Simulation summary

MoO2Br on the Si-terminated (110) surface of Mo3Si
functional: rev-vdW-DF2
adsorbate Mo–Br bond length: 2.71 Å
d_max(Mo-O) within the adsorbate: 2.03 Å